Relaxed structures from a DFT study of interstitial N near the interface of SiO2 on Si3N4

They can include metastable forms and reference structures, such as a clean host or a free molecule. Learned potentials proposed many of the starting structures, and made any amorphous part.

A periodic cell (H11N82O75Si97, net moment 1 μB), relaxed in HSE06:
265
Lattice="11.3 0 0 0 11.3 0 0.0291 0.0511 25.4063" pbc="T T T"
O 8.545 6.434 0.072
O 6.166 10.125 0.094
Si 6.883 8.666 0.212
N 10.633 8.003 0.328
Si 3.208 9.7 0.325
O 10.624 10.705 0.291
N 1.686 6.445 0.381
Si 9.645 2.214 0.666
O 5.065 5.901 0.777
N 4.17 8.328 0.832
O 11.116 2.849 0.905
N 1.672 9.23 0.901
Si 1.21 1.989 1.065
Si 6.187 4.758 1.055
Si 9.697 6.83 1.146
N 3.753 11.129 1.115
N 8.329 3.067 1.284
Si 3.537 3.83 1.34
Si 5.491 10.908 1.294
N 10.37 5.329 1.449
N 6.306 1.001 1.651
O 2.575 2.573 1.714
N 5.143 3.483 1.705
N 9.294 0.849 1.826
N 6.627 7.982 1.797
Si 10.674 11.146 1.894
Si 1.629 6.113 2.023
Si 7.812 1.584 2.094
N 0.755 0.861 2.244
N 0.169 5.161 2.164
N 2.85 4.972 2.395
N 7.189 5.282 2.378
Si 5.035 8.409 2.371
Si 1.308 9.168 2.592
Si 5.569 2.146 2.734
Si 8.142 3.905 2.775
N 9.13 7.226 2.827
N 10.991 9.761 2.836
N 5.202 10.042 2.809
Si 7.388 6.935 2.923
H 10.258 9.064 2.923
Si 3.757 11.003 2.904
N 1.456 7.509 3.1
N 7.125 2.562 3.408
H 3.711 6.785 3.441
N 2.402 10.132 3.537
N 4.339 1.256 3.638
Si 11.082 4.453 3.672
N 4.413 7.466 3.687
N 9.553 3.752 3.8
Si 0.796 1.605 3.874
N 0.998 3.315 3.918
Si 2.474 4.186 3.876
H 9.831 1.878 4.122
N 10.524 1.212 4.437
Si 9.664 6.719 4.427
N 11.16 5.97 4.645
N 6.83 7.374 4.557
N 2.416 5.609 4.763
Si 1.359 6.873 4.75
N 2.037 1.06 4.949
N 3.524 3.492 5.034
N 8.444 5.545 5.002
Si 3.583 1.822 5.13
Si 1.936 10.648 5.132
H 7.459 2.424 5.184
Si 5.26 7.186 5.156
Si 9.008 4.023 5.472
N 0.357 10.359 5.683
Si 10.313 0.255 5.771
N 9.292 7.748 5.792
Si 7.813 6.823 5.87
N 8.074 2.692 5.964
Si 3.341 4.958 5.987
N 4.893 5.648 6.021
N 1.885 7.651 6.23
N 3.101 10.085 6.275
N 8.944 10.642 6.264
H 10.626 5.222 6.497
H 5.579 10.616 6.452
N 5.093 8.235 6.562
N 4.219 1.483 6.707
N 10.058 4.418 6.73
Si 3.387 8.472 6.818
Si 9.319 9.04 6.864
Si 4.307 11.082 6.996
N 10.747 0.811 7.308
N 2.322 5.139 7.397
Si 5.828 5.239 7.421
N 7.049 6.511 7.358
Si 0.374 10.603 7.388
Si 7.483 2.453 7.551
N 6.079 3.509 7.651
N 7.729 9.116 7.724
Si 8.01 10.852 7.744
Si 1.86 6.755 7.764
Si 6.368 8.087 7.84
N 6.825 0.831 7.922
N 10.775 9.24 7.941
N 1.649 0.189 8.14
Si 4.694 2.515 8.095
N 0.58 3.147 8.232
Si 10.244 3.789 8.27
N 3.196 7.654 8.345
Si 0.545 1.477 8.389
N 8.947 2.678 8.499
Si 1.964 4.029 8.633
N 4.234 10.812 8.722
N 4.956 5.513 8.848
N 3.273 3.047 8.88
N 0.601 6.912 8.949
Si 5.686 0.345 9.24
N 8.912 11.12 9.181
Si 0.249 8.569 9.297
Si 4.341 6.981 9.442
Si 2.606 10.947 9.434
N 5.664 8.107 9.457
Si 9.433 1.422 9.565
N 10.233 4.824 9.634
H 5.334 4.954 9.603
N 5.114 1.833 9.713
N 1.697 9.525 9.855
N 11.113 1.256 9.953
N 1.721 4.794 10.169
H 9.409 4.762 10.213
Si 0.264 5.711 10.221
N 6.501 10.618 10.286
Si 3.581 2.269 10.418
N 2.423 0.97 10.669
Si 8.083 11.15 10.668
Si 5.901 9.111 10.831
N 10.916 8.653 10.888
N 8.463 1.548 10.957
N 3.888 6.468 11.029
H 8.814 7.007 11.059
Si 2.946 5.001 11.346
Si 0.667 0.844 11.358
Si 1.182 9.193 11.455
N 3.683 3.456 11.708
Si 9.989 7.515 11.778
N 11.191 6.234 11.853
O 7.076 8.731 11.92
N 4.5 9.153 11.892
N 8.732 10.745 12.229
Si 3.784 7.625 12.303
N 0.954 10.66 12.26
N 2.059 8.003 12.385
Si 9.102 1.161 12.473
N 10.807 1.586 12.576
O 2.258 5.408 12.774
O 5.604 4.736 12.946
Si 1.181 6.608 12.934
Si 7.456 9.936 12.99
N 6.109 11.063 13.004
Si 4.528 3.529 13.256
N 9.625 8.15 13.326
Si 4.637 10.237 13.284
H 10.198 8.963 13.526
O 3.289 11.118 13.469
O 8.048 1.649 13.632
O 5.412 2.238 13.589
N 4.665 7.057 13.749
Si 1.733 10.749 13.769
Si 6.524 1.147 13.927
Si 6.014 5.964 13.919
O 7.462 6.751 13.896
Si 0.122 1.878 14.121
O 1.136 3.123 14.229
O 0.872 6.89 14.511
Si 8.414 7.947 14.518
O 0.983 0.59 14.591
O 3.584 3.729 14.603
N 7.577 9.449 14.638
O 1.55 9.435 14.657
N 4.863 9.563 14.876
O 10.226 2.079 15.165
Si 4.534 7.938 15.23
O 6.197 5.175 15.332
O 6.417 0.541 15.441
Si 2.227 3.324 15.425
Si 1.556 8.039 15.449
Si 6.297 10.207 15.616
O 3.073 7.651 15.835
O 9.101 7.795 15.968
O 2.399 1.917 16.259
O 5.667 7.439 16.305
O 1.546 4.421 16.46
Si 6.341 6.005 16.708
Si 10.219 2.005 16.77
O 10.519 5.859 16.826
O 0.824 8.278 16.857
O 8.73 1.607 17.175
Si 9.299 6.826 17.24
O 6.156 10.013 17.233
O 0.067 1.004 17.283
O 7.832 6.116 17.332
Si 1.672 0.939 17.381
O 10.561 3.416 17.422
Si 0.206 4.706 17.375
O 1.947 10.619 17.479
O 5.451 5.204 17.748
Si 1.178 9.302 18.074
O 4.652 2.869 18.371
Si 7.953 1.87 18.555
O 7.241 3.323 18.59
Si 5.831 10.836 18.599
O 4.378 0.233 18.72
O 6.835 0.763 18.709
O 2.247 1.61 18.74
Si 5.769 3.985 18.739
O 9.643 7.549 18.663
O 11.039 9.751 18.673
O 0.533 5.08 18.896
Si 3.815 1.701 19.119
O 2.016 8.461 19.197
Si 9.953 8.902 19.523
O 9.019 1.627 19.733
O 8.534 9.623 19.759
O 6.018 9.923 19.929
O 3.697 6.556 20.117
O 5.696 4.71 20.176
Si 0.689 4.988 20.496
Si 2.412 7.499 20.456
O 3.915 2.163 20.662
O 1.806 3.843 20.713
Si 7.356 9.911 20.846
O 1.216 6.478 20.904
Si 4.728 5.683 21.03
O 10.604 8.838 21.021
Si 8.972 1.076 21.251
O 10.632 4.557 21.316
O 7.692 0.079 21.497
O 10.278 0.167 21.542
Si 3.101 3.282 21.495
O 2.821 8.445 21.717
O 3.94 4.596 21.943
O 5.551 6.742 21.897
O 7.225 8.774 21.991
O 8.951 2.462 22.097
Si 10.841 10.057 22.094
O 1.118 10.292 22.382
Si 10.031 3.609 22.522
O 2.631 2.48 22.786
Si 6.687 7.453 22.78
O 7.853 6.345 22.98
Si 2.16 9.203 22.976
O 11.255 2.727 23.085
O 10.071 9.622 23.442
Si 1.413 2.952 23.704
O 9.344 4.458 23.734
O 1.459 4.629 23.76
O 1.244 8.149 23.805
O 3.648 6.565 24.071
O 3.199 9.806 24.079
Si 8.175 5.44 24.292
N 6.13 7.792 24.371
Si 2.513 5.517 24.62
H 9.498 1.804 24.699
O 1.598 1.887 24.915
O 6.907 4.659 24.962
Si 9.95 9.459 25.035
O 3.343 4.259 25.216
Si 4.736 7.159 25.152
Si 1.012 7.994 25.394
O 8.419 9.199 25.394

A periodic cell (H11N82O75Si97, charge -1), relaxed in HSE06:
265
Lattice="11.3 0 0 0 11.3 0 0.0291 0.0511 25.4063" pbc="T T T"
Si 9.597 2.897 0.123
O 6.257 10.142 0.156
N 1.701 6.45 0.323
Si 6.836 8.631 0.278
Si 3.185 9.749 0.311
N 10.658 7.909 0.441
O 10.306 10.661 0.381
O 8.732 6.146 0.564
O 11.129 3.2 0.651
N 4.149 8.405 0.848
N 1.628 9.281 0.834
Si 0.975 2.07 0.98
O 4.844 6.002 0.963
N 3.739 11.168 1.078
Si 5.93 4.859 1.296
Si 5.486 10.968 1.277
N 8.439 2.958 1.357
Si 3.342 3.786 1.385
N 6.205 1.127 1.538
Si 9.92 6.73 1.494
O 2.394 2.507 1.664
N 4.939 3.553 1.871
N 6.601 7.975 1.869
N 11.099 5.583 2.022
Si 1.437 6.15 1.957
Si 10.358 11.137 1.973
Si 7.799 1.476 2.095
N 0.348 1.05 2.183
N 2.585 4.957 2.345
N 8.847 0.293 2.436
Si 5.012 8.47 2.399
N 7.049 5.261 2.541
Si 1.261 9.221 2.539
Si 5.501 2.163 2.726
Si 8.012 3.839 2.79
N 5.178 10.111 2.799
N 10.984 9.79 2.85
Si 3.722 11.058 2.869
Si 7.359 6.928 3.009
N 9.098 7.166 3.001
N 1.453 7.568 3.061
H 10.272 9.122 3.113
N 7.046 2.535 3.39
Si 10.904 4.68 3.471
H 3.553 7.002 3.494
N 2.331 10.235 3.471
N 4.259 1.285 3.636
N 4.372 7.544 3.717
H 9.616 1.193 3.811
Si 0.555 1.766 3.814
N 0.789 3.488 3.773
N 9.431 3.922 3.751
Si 2.292 4.278 3.877
N 10.353 1.369 4.519
Si 9.614 6.737 4.614
N 6.785 7.38 4.632
N 2.389 5.714 4.741
N 11.132 6.045 4.672
Si 1.309 6.959 4.715
N 1.863 1.184 4.858
N 3.348 3.548 5.009
Si 3.442 1.882 5.079
Si 1.824 10.757 5.058
H 7.377 2.458 5.19
N 8.428 5.569 5.221
Si 5.198 7.23 5.182
Si 8.998 4 5.452
N 0.284 10.411 5.689
Si 10.244 0.33 5.798
N 9.217 7.798 5.918
N 7.993 2.729 5.97
Si 3.264 5.009 5.964
N 4.821 5.686 6.042
Si 7.741 6.859 5.978
N 1.816 7.726 6.219
N 3.021 10.174 6.206
H 10.88 4.902 6.332
N 8.888 10.697 6.307
H 5.513 10.701 6.396
N 10.188 4.223 6.626
N 5.014 8.305 6.574
N 4.112 1.553 6.668
Si 3.303 8.559 6.793
Si 9.251 9.109 6.937
Si 4.235 11.152 6.938
N 10.708 0.86 7.335
N 2.233 5.185 7.378
N 6.94 6.579 7.445
Si 0.327 10.646 7.382
Si 5.741 5.288 7.45
Si 7.423 2.507 7.552
N 6.016 3.561 7.672
Si 1.792 6.811 7.736
N 7.64 9.19 7.773
Si 7.934 10.919 7.751
N 6.748 0.885 7.918
Si 6.271 8.164 7.866
N 10.725 9.308 7.986
Si 4.633 2.551 8.069
N 1.602 0.209 8.154
Si 10.229 3.786 8.233
N 0.562 3.155 8.311
N 3.122 7.714 8.327
Si 0.506 1.493 8.429
N 8.886 2.727 8.521
Si 1.928 4.076 8.633
N 4.183 10.846 8.674
N 3.234 3.098 8.879
N 4.843 5.555 8.863
N 0.561 6.967 8.956
Si 5.622 0.373 9.222
N 8.826 11.189 9.197
Si 0.225 8.62 9.312
Si 4.25 7.035 9.441
Si 2.576 10.973 9.427
N 5.564 8.168 9.479
Si 9.376 1.474 9.596
N 10.203 4.862 9.576
H 5.214 4.998 9.622
N 5.054 1.858 9.695
N 1.683 9.554 9.879
N 11.059 1.257 9.989
H 9.322 4.921 10.061
N 1.687 4.838 10.173
Si 0.225 5.745 10.199
N 6.418 10.67 10.317
Si 3.538 2.303 10.402
N 2.39 0.997 10.671
Si 8.007 11.197 10.682
N 10.904 8.693 10.911
Si 5.835 9.152 10.851
N 8.42 1.586 11.01
N 3.839 6.5 11.039
H 8.794 7.06 11.045
Si 2.911 5.025 11.349
Si 0.644 0.845 11.373
Si 1.177 9.208 11.475
N 3.68 3.486 11.693
N 11.154 6.251 11.844
Si 9.974 7.547 11.772
O 7.022 8.737 11.92
N 4.451 9.176 11.94
N 8.686 10.742 12.221
Si 3.758 7.632 12.325
N 0.968 10.67 12.292
N 2.031 8.006 12.412
Si 9.081 1.143 12.501
N 10.777 1.555 12.611
O 2.22 5.407 12.785
O 5.653 4.741 12.888
Si 1.143 6.609 12.935
Si 7.433 9.918 12.999
N 6.088 11.042 13.06
Si 4.582 3.53 13.203
N 9.625 8.177 13.324
Si 4.608 10.232 13.343
H 10.174 9.011 13.502
O 5.472 2.241 13.55
O 3.269 11.127 13.568
O 8.076 1.587 13.723
N 4.68 7.035 13.743
Si 1.707 10.725 13.82
Si 6.045 5.956 13.882
O 7.487 6.755 13.879
Si 6.528 1.122 13.973
Si 0.15 1.843 14.125
O 1.329 2.934 14.061
O 0.839 6.872 14.52
Si 8.438 7.939 14.525
O 3.674 3.715 14.576
O 0.873 0.495 14.665
O 1.564 9.396 14.691
N 7.584 9.429 14.652
N 4.86 9.517 14.917
O 10.376 2.278 15.229
Si 4.545 7.881 15.243
Si 2.315 3.218 15.326
O 6.252 5.137 15.277
O 6.387 0.51 15.487
Si 1.561 7.992 15.464
Si 6.301 10.165 15.636
O 3.078 7.574 15.823
O 9.15 7.74 15.961
O 2.484 1.837 16.216
O 1.536 4.313 16.271
O 5.667 7.353 16.317
Si 6.384 5.926 16.677
Si 10.336 2.023 16.82
O 10.565 5.773 16.826
O 0.872 8.219 16.898
O 8.841 1.559 17.13
Si 9.351 6.757 17.228
O 6.208 9.901 17.244
O 0.164 0.98 17.291
Si 0.321 4.651 17.316
O 7.876 6.058 17.303
Si 1.769 0.881 17.374
O 2.009 10.555 17.496
O 10.678 3.379 17.596
O 5.537 5.056 17.695
Si 1.278 9.225 18.118
O 4.779 2.754 18.399
Si 8.05 1.738 18.518
O 7.362 3.201 18.584
Si 5.919 10.71 18.627
O 6.923 0.64 18.654
O 2.377 1.545 18.723
Si 5.896 3.879 18.724
O 0.964 5.081 18.714
O 9.714 7.457 18.655
O 4.468 0.109 18.757
O 11.154 9.634 18.778
Si 3.937 1.591 19.146
O 2.195 8.39 19.188
Si 10.04 8.767 19.582
O 9.123 1.409 19.664
O 8.616 9.481 19.823
O 6.117 9.799 19.957
O 5.876 4.651 20.133
O 3.936 6.534 20.184
Si 1.01 4.885 20.315
Si 2.605 7.437 20.459
O 2.131 3.772 20.642
O 4.089 2.011 20.696
O 1.428 6.37 20.84
O 10.893 4.329 20.898
Si 7.437 9.78 20.91
Si 4.955 5.604 21.061
O 10.659 8.645 21.087
Si 9.064 0.914 21.203
Si 3.349 3.185 21.532
O 7.745 11.285 21.496
O 10.316 11.262 21.526
O 2.936 8.387 21.734
O 9.158 2.348 21.957
O 4.197 4.493 21.962
O 5.841 6.57 21.962
Si 10.377 3.409 22.147
O 7.326 8.678 22.093
Si 10.901 9.89 22.142
O 1.18 10.205 22.318
O 0.297 2.502 22.668
O 2.9 2.438 22.867
Si 6.815 7.371 22.958
Si 2.221 9.15 22.963
O 9.996 4.502 23.283
O 8.004 6.354 23.402
O 10.191 9.501 23.526
Si 1.546 2.85 23.621
O 1.535 4.534 23.674
O 1.263 8.119 23.772
O 3.659 6.514 24.061
O 3.229 9.796 24.058
N 9.127 4.09 24.329
N 6.064 7.753 24.452
Si 2.505 5.469 24.6
Si 8.115 5.395 24.718
H 9.646 1.608 24.923
O 1.464 1.809 24.859
Si 9.895 9.324 25.111
O 3.318 4.224 25.246
Si 4.643 7.173 25.209
O 8.371 8.889 25.234
O 6.713 4.78 25.253
Si 1.012 7.993 25.365

A periodic cell (H11N82O75Si97, charge -2, net moment 1 μB), relaxed in HSE06:
265
Lattice="11.3 0 0 0 11.3 0 0.0291 0.0511 25.4063" pbc="T T T"
Si 9.564 2.885 0.185
O 6.288 10.126 0.176
Si 6.831 8.6 0.282
Si 3.194 9.751 0.32
N 1.747 6.483 0.362
O 10.281 10.624 0.407
N 10.681 7.885 0.472
O 8.859 5.962 0.58
O 11.046 3.251 0.818
N 4.162 8.399 0.847
O 4.865 5.978 0.927
N 1.638 9.292 0.857
Si 0.914 2.112 0.96
N 3.762 11.163 1.089
Si 3.348 3.776 1.322
Si 5.96 4.837 1.253
Si 5.506 10.947 1.293
N 8.399 2.941 1.41
Si 9.962 6.682 1.504
N 6.223 1.101 1.572
O 2.38 2.503 1.568
N 4.949 3.527 1.813
N 6.599 7.952 1.879
Si 1.487 6.153 1.982
Si 10.364 11.127 1.987
Si 7.802 1.462 2.148
N 11.16 5.589 2.067
N 0.362 1.037 2.173
N 2.628 4.936 2.339
Si 5.014 8.452 2.402
N 8.864 0.29 2.486
N 7.039 5.248 2.541
Si 1.274 9.22 2.556
Si 5.498 2.163 2.719
Si 7.999 3.831 2.822
N 5.183 10.091 2.815
N 10.996 9.784 2.874
Si 3.732 11.051 2.872
Si 7.363 6.906 3.008
N 9.106 7.131 2.997
N 1.483 7.571 3.088
H 10.286 9.108 3.12
N 7.023 2.532 3.436
Si 10.93 4.659 3.482
H 3.557 6.99 3.515
N 2.344 10.234 3.484
N 4.254 1.285 3.629
N 4.379 7.531 3.727
H 9.638 1.173 3.817
Si 0.575 1.749 3.805
N 0.819 3.47 3.776
N 9.445 3.916 3.761
Si 2.324 4.263 3.866
N 10.377 1.364 4.526
Si 9.623 6.717 4.612
N 6.796 7.365 4.637
N 2.399 5.699 4.738
N 11.143 6.031 4.697
Si 1.319 6.946 4.726
N 1.875 1.175 4.87
N 3.372 3.538 5.013
Si 3.454 1.872 5.079
Si 1.839 10.751 5.067
H 7.393 2.453 5.198
N 8.436 5.553 5.234
Si 5.21 7.219 5.186
Si 9.018 3.988 5.462
N 0.3 10.404 5.701
Si 10.263 0.327 5.804
N 9.227 7.787 5.916
N 8.017 2.713 5.979
Si 3.274 4.999 5.963
N 4.828 5.679 6.05
Si 7.753 6.848 5.981
N 1.833 7.713 6.228
N 3.033 10.162 6.217
H 10.883 4.911 6.347
N 8.907 10.69 6.311
H 5.528 10.688 6.404
N 10.203 4.22 6.641
N 5.029 8.295 6.579
N 4.13 1.539 6.667
Si 3.317 8.548 6.799
Si 9.266 9.098 6.934
Si 4.25 11.14 6.942
N 10.719 0.853 7.347
N 2.242 5.176 7.379
N 6.953 6.57 7.45
Si 0.338 10.639 7.392
Si 5.754 5.279 7.453
Si 7.441 2.498 7.557
N 6.032 3.552 7.67
Si 1.807 6.802 7.744
N 7.655 9.181 7.774
Si 7.953 10.91 7.755
N 6.765 0.875 7.92
Si 6.286 8.156 7.868
N 10.737 9.298 7.992
Si 4.649 2.54 8.062
N 1.614 0.204 8.162
Si 10.242 3.779 8.246
N 0.574 3.146 8.324
N 3.138 7.702 8.335
Si 0.517 1.484 8.442
N 8.899 2.72 8.534
Si 1.942 4.067 8.634
N 4.197 10.839 8.679
N 3.247 3.087 8.867
N 4.858 5.544 8.867
N 0.575 6.961 8.962
Si 5.638 0.364 9.222
N 8.841 11.181 9.202
Si 0.24 8.613 9.319
Si 4.268 7.026 9.445
Si 2.589 10.969 9.434
N 5.581 8.16 9.48
Si 9.389 1.465 9.607
N 10.22 4.855 9.589
H 5.225 4.984 9.626
N 5.07 1.851 9.688
N 1.698 9.549 9.882
N 11.072 1.251 10.005
H 9.338 4.922 10.073
N 1.705 4.833 10.173
Si 0.243 5.739 10.207
N 6.433 10.659 10.314
Si 3.555 2.299 10.392
N 2.405 0.997 10.672
Si 8.021 11.185 10.687
N 10.922 8.688 10.918
Si 5.849 9.143 10.854
N 8.432 1.572 11.019
N 3.86 6.494 11.043
H 8.817 7.052 11.042
Si 2.93 5.023 11.349
Si 0.657 0.844 11.393
Si 1.197 9.203 11.48
N 3.715 3.492 11.666
Si 9.99 7.541 11.779
N 11.171 6.247 11.85
O 7.037 8.721 11.917
N 4.465 9.171 11.937
N 8.702 10.724 12.219
Si 3.778 7.625 12.331
N 0.993 10.666 12.297
N 2.051 7.994 12.401
Si 9.099 1.123 12.507
N 10.784 1.536 12.635
O 2.236 5.399 12.784
O 5.696 4.742 12.881
Si 1.163 6.605 12.941
Si 7.453 9.896 13.003
N 6.112 11.026 13.05
Si 4.631 3.521 13.164
N 9.624 8.173 13.324
Si 4.625 10.23 13.339
O 5.524 2.23 13.481
H 10.187 8.994 13.515
O 3.295 11.141 13.558
O 8.105 1.567 13.732
N 4.698 7.028 13.744
Si 1.736 10.728 13.826
Si 6.058 5.945 13.903
O 7.501 6.74 13.899
Si 6.553 1.11 13.956
O 1.341 2.897 14.018
Si 0.147 1.827 14.163
O 3.717 3.678 14.516
O 0.857 6.889 14.517
Si 8.45 7.928 14.543
O 0.88 0.472 14.679
O 1.625 9.385 14.673
N 7.594 9.421 14.657
N 4.872 9.514 14.906
Si 4.568 7.877 15.248
O 10.395 2.264 15.291
Si 2.341 3.234 15.263
O 6.232 5.127 15.302
O 6.395 0.517 15.47
Si 1.593 7.994 15.472
Si 6.306 10.172 15.636
O 3.105 7.561 15.825
O 9.178 7.734 15.961
O 1.629 4.429 16.093
O 2.467 1.878 16.196
O 5.704 7.359 16.309
Si 6.405 5.925 16.701
O 10.579 5.735 16.755
Si 10.443 2.088 16.909
O 0.902 8.241 16.895
Si 0.493 4.765 17.234
Si 9.396 6.727 17.219
O 6.184 9.935 17.233
O 0.175 0.92 17.294
Si 1.782 0.884 17.344
O 7.91 6.044 17.28
O 8.968 1.735 17.38
O 2.057 10.565 17.431
O 11.036 3.395 17.594
O 5.56 5.105 17.757
Si 1.334 9.255 18.108
O 4.742 2.773 18.382
O 1.291 5.379 18.466
O 9.783 7.464 18.607
Si 5.956 10.73 18.641
O 7.035 0.597 18.659
O 2.374 1.524 18.698
Si 8.072 1.808 18.713
O 7.296 3.218 18.674
O 4.532 0.166 18.846
Si 5.841 3.894 18.778
O 11.217 9.626 18.807
O 2.334 8.503 19.15
Si 3.91 1.63 19.167
Si 10.083 8.739 19.579
O 8.633 9.413 19.799
O 6.118 9.698 19.883
O 8.972 1.549 20.008
Si 0.919 5.14 20.067
O 5.723 4.579 20.213
O 10.682 4.863 20.151
O 4.033 6.658 20.239
Si 2.683 7.55 20.441
O 1.918 3.907 20.481
O 3.927 2.127 20.697
O 1.486 6.525 20.757
Si 7.415 9.624 20.862
Si 4.862 5.577 21.136
O 10.668 8.643 21.1
Si 3.048 3.287 21.427
Si 8.876 0.82 21.453
O 9.173 4.48 21.594
O 7.624 11.078 21.552
O 10.209 11.227 21.621
O 2.964 8.505 21.733
O 3.923 4.549 21.963
O 7.301 8.486 22.004
O 5.823 6.36 22.13
Si 10.861 9.869 22.175
O 1.13 10.231 22.373
O 8.73 1.974 22.544
O 2.431 2.512 22.677
O 11.114 2.886 22.748
Si 9.567 3.397 22.692
Si 6.835 7.258 22.982
Si 2.213 9.195 22.975
Si 1.186 3.019 23.549
O 8.079 6.344 23.471
O 10.172 9.425 23.56
O 1.38 4.671 23.739
O 1.292 8.131 23.795
O 3.639 6.545 24.051
O 3.222 9.837 24.077
N 9.197 3.971 24.281
N 6.072 7.741 24.448
Si 2.482 5.505 24.59
Si 8.226 5.285 24.69
O 1.229 1.943 24.782
H 9.668 1.564 25.077
Si 9.892 9.277 25.141
O 3.305 4.246 25.192
O 6.772 4.765 25.233
Si 4.647 7.166 25.193
O 8.385 8.808 25.3
Si 1.032 8.001 25.385
